Simulation summary

At the MACE-MPA-0 (machine-learned potential) level, Al₅PBi₂Sb₂ (space group I4̄m2, no. 119) shows a single-crystal elastic constant C44 of 28.68 GPa, a Poisson's ratio (Voigt–Reuss–Hill average) of 0.329, a polycrystalline longitudinal sound velocity of 4.244 km/s, a transverse elastic wave velocity in the polycrystal of 2.144 km/s and a Debye temperature from elastic wave velocities of 233.1 K.